DFT results

formula; space group; case; functional; remark; result
GaP (001) (2x4 mixed-dimer reconstruction, otherwise clean); -; reaction H* + H* → H2(g) (recombinative desorption) at the two atoms of one dimer (Ga-H and P-H), surface cell area 2.36 nm²; ωB97M-V//r2SCAN+rVV10; "not checked against measurements; the surface rearranged as it relaxed"; "reaction energy (to the separated products) 0.62 eV; reaction energy (to the adsorbed products, before desorption) 0.54 eV; desorption energy of the gaseous product 0.09 eV"
single gas-phase pair of neutral H and Ca atoms; -; state: lowest found, energy reference: free atoms; scalar-relativistic PBE0; not checked against measurements; "interaction energy (0.05 Å apart) 4120.5 eV; interaction energy (0.07 Å apart) 2638.4 eV; interaction energy (0.1 Å apart) 1579.9 eV; interaction energy (0.125 Å apart) 1120.4 eV; interaction energy (0.15 Å apart) 836.9 eV; interaction energy (0.2 Å apart) 519.6 eV"
gas-phase dissociation TaCl4(OtBu)⁻ → TaCl4 + OtBu⁻; -; -; ωB97M-V//ωB97X-D3(BJ); not checked against measurements; dissociation energy at 0 K 4.61 eV
ion-pair production in the gas phase (e + GeFI₂ → GeI₂⁺ + F⁻ + e); -; -; CCSD(T)//ωB97X-D3(BJ); not checked against measurements; thermochemical threshold energy at 0 K 9.03 eV
gaseous SiCl3(acac); -; name: (acetylacetonato)trichlorosilane; binary-encounter-Bethe (BEB) theory on Hartree-Fock orbitals with an ωB97M-V threshold; not checked against measurements; "peak total electron-impact ionization cross section 24.5 Å²; electron energy at the peak of the ionization cross section 78 eV"
gas-phase reaction ZnHI → Zn + HI; -; -; ωB97M-V//PBE0-D3(BJ); "not checked against measurements; spin-contaminated"; "activation enthalpy at 298 K (one step) 271.8 kJ/mol; Gibbs energy of activation at 298 K and 1 bar (one step) 266 kJ/mol; Gibbs energy of activation at 500 K and 1 bar (one step) 263 kJ/mol; Gibbs energy of activation at 700 K and 1 bar (one step) 260 kJ/mol"
amorphous SiO2 with 4.1 OH per nm²; -; "reaction [C2H3O2]* + Ru(dmbd)(CO)3 → [C2H3O2]Ru(dmbd)(CO)2* + CO (Ru(dmbd)(CO)3 = tricarbonyl(2,3-dimethylbutadiene)ruthenium) at a full inhibitor layer of acetic acid (bound by AcOH + OH* → C2H3O2* + H2O; 3.4 per nm²), less one molecule per cell,, 1.45 nm² cell, gas at 10 Pa"; transition-state theory on r2SCAN+rVV10; "not checked against measurements; an unconfirmed saddle; one patch of a glass that a learned potential made; the slab has a lower form; with estimated vibrations"; "log10 of the net rate per site in s⁻¹, ignoring competing reactions (150 °C) -13.0; log10 of the net rate per site in s⁻¹, ignoring competing reactions (250 °C) -10.7; log10 of the net rate per site in s⁻¹, ignoring competing reactions (350 °C) -9.0"
fluorinated m-HfO₂(-111) with 18.3 F/nm²; -; ligand transfer F* + Si(CH3)4 → CH3* + SiF(CH3)3, which hands CH3 to a top Hf atom (originally bonded to 5 F and 3 O), surface unit cell of 1.31 nm²; ωB97M-V//r2SCAN+rVV10; "not checked against measurements; other bonds change too; the starting site has a lower form; the surface is metastable, as it has a lower form"; reaction energy (from the separated reactants to the adsorbed products, before desorption) 0.12 eV
gaseous IrF5; -; name: iridium pentafluoride; r2SCAN-D4//ωB97X-D3(BJ); not checked against measurements; "vertical electron affinity 3.88 eV; adiabatic electron affinity 4.40 eV; anion vertical detachment energy 4.52 eV"
(N₂)_i in low-density a-InGaZnO₄ (ρ = 5.53 g cm⁻³); -; E_F = E_CBM, with respect to N₂(g), site bordering a void, geometry at charge 0: N₂ molecule, both N atoms without metal bonds; HISS; "a learned potential made the glass; not checked against measurements; without dispersion; one site in one model"; formation energy (charge 0) 0.73 eV
bixbyite indium(III) oxide; Ia-3; Hᵢ–Oᵢ, charge +1, C1 symmetry, local vibrational mode: the 4th highest of 4, mainly a stretch of O-O; r2SCAN meta-GGA; its lab check passed, but had no case like this; "isotope shift of the harmonic wavenumber (¹⁸O in place of ¹⁶O at the defect's O) -25.2 cm-1; isotope shift of the harmonic wavenumber (¹⁸O in place of ¹⁶O at an O 1.48 Å from the defect's O) -25.4 cm-1"
O-vacancy defect in an a-Ga-Zn-O film composition of Ga:Zn = 1:1 (atomic); -; 162-atom supercell, sample 8, E_F at the CBM, referenced to ½O₂; HISS; "a learned potential made the glass; not checked against measurements"; lowest formation energy plus long-range migration barrier (charge +2) 6.14 eV
Y,Ge-codoped polar orthorhombic (Pca2_1) Hf₀.₅Zr₀.₅O₂ with Y on 12.5% and Ge on 6.25% of the cation sites and compensating vacancies on 3.12% of the O sites; -; stress-free, Hf₁₃Zr₁₃Y₄Ge₂O₆₂ SQS supercell, one configuration; r2SCAN meta-GGA; -; "mean static permittivity (at fixed strain) 25.0; static permittivity along the long axis a (at fixed strain) 20.5; static permittivity along b (at fixed strain) 25.2; static permittivity along the polar axis c (at fixed strain) 29.3"
Al3Y; P63/mmc; Y on Al's site paired with one Al vacancy; DFT (PBEsol); not checked against measurements; binding energy (positive if they attract) (Al vacancy and Y on Al's site) 0.97 eV
bare Ru(0001); -; ordered monolayer of the sulfonic acid C4H10O3S (R-SO3H → RSO3* + ½ H2, R = butyl), 3.97 molecules per nm², 1 per cell; rev-vdW-DF2; not checked against measurements; "reaction energy per molecule (from the uncoated surface and the gas, negative if favourable) -2.03 eV; reaction energy per area (from the uncoated surface and the gas, negative if favourable) -8.1 eV/nm²; work function of the uncoated surface 5.35 eV"
aqueous [Ni(C2H3N3)2(H2O)4]²⁺; -; "octahedral, triplet, ligand bound by 2 ring N, protonated at ring N ×2; ligand, in any protonation state: 1,2,4-triazole"; ωB97M-V/SMD//B3LYP-D4 with no outer waters; -; "intrinsic atomic orbital charge on Ni 1.37 e; mean intrinsic atomic orbital charge per 1,2,4-triazole ligand 0.16 e; mean intrinsic atomic orbital charge per water ligand 0.08 e; intrinsic atomic orbital charge on the most positive H 0.434 e; spin population on Ni 1.76"
reaction MoCp2(NH)* + H* → MoCp(NH)* + CpH* on Mo/N-terminated β-Mo2N(001); -; -; harmonic transition-state theory on rev-vdW-DF2; "this method missed its lab check on barriers; a lower path, on which other bonds change too, may exist"; log10 of the backward rate constant in s⁻¹ (300 °C, per site at unit coverages) -5.8
reaction TiCpCl3* → TiCl3* + (Cp)* on Al-terminated γ-TiAl(110); -; -; optB88-vdW//rev-vdW-DF2; this method puts whole depositions too far uphill; reaction energy (each species adsorbed separately) -0.25 eV
amorphous In-Zn oxide (In:Zn = 1:1); -; In atom (bonded to 6 O at 2.10 to 2.47 Å), defect-free, quenched sample 4; HSE06 on r2SCAN geometries; "such values missed their lab check, which had only other elements; a learned potential made the glass"; quadrupole coupling C_Q of ¹¹⁵In 186 MHz
single gas-phase pair of neutral Ni and Hf atoms; -; sign convention: + for a positive Hf end, state: lowest found; scalar-relativistic r2SCAN; -; "dipole moment (0.3 Å apart) -0.69 D; dipole moment (0.35 Å apart) 0.00 D; dipole moment (0.4 Å apart) 0.23 D; dipole moment (0.45 Å apart) 0.87 D; dipole moment (0.5 Å apart) 0.74 D; dipole moment (0.6 Å apart) 3.84 D"
ZnS; F-43m; coherent twin boundary on (111), a rotation twin, under 3% tensile strain along the plane's normal, counting the work against that constant stress, repeated every 36 Å; r2SCAN meta-GGA; "not checked against measurements; a shift away from the gap comes only from the repetition"; "calculated band gap narrowing -0.004 eV; valence band edge relative to the perfect crystal's 0.002 eV; conduction band edge relative to the perfect crystal's 0.006 eV"
wurtzite Al₀.₇₅Sc₀.₂₅N with 8.33% In on the cation sublattice; -; unstressed, one Al₃₂Sc₁₂In₄N₄₈ SQS, uniform polarity inversion across the flat-layer hexagonal state; r2SCAN+rVV10; -; "mean travel of the anions relative to the cations 1.132 Å; effective charge of an anion over its travel -2.99 e"
decomposition step of surface-bound cyclic C(CHCH₂)CHCHCHCH to cyclic C(CHCH)CHCHCHCH plus adsorbed H on Co(0001); -; -; harmonic transition-state theory on rev-vdW-DF2; this method missed its lab check on barriers; "log10 of the forward rate constant in s⁻¹ (200 °C) 8.8; log10 of the forward rate constant in s⁻¹ (300 °C) 9.5; log10 of the forward rate constant in s⁻¹ (400 °C) 10.1; log10 of the backward rate constant in s⁻¹ (300 °C, per site at unit coverages) 8.4"
P63mc 4H-SiC with 2.78% Sb occupancy of the C sublattice (1.3×10²¹ cm⁻³); -; neutral dopant in a periodic supercell, hexagonal site with 4 Si neighbors, undoped r2SCAN lattice parameters, 3m site symmetry, without SOC; LAK on r2SCAN geometries; "not checked against measurements; another form is close in energy, and other methods may prefer it"; "shift of the conduction band edge on doping (aligned at the host's cores) -0.249 eV; spectral weight kept by the conduction band edge 90 %; share of the conduction band edge on Sb 5.6 %"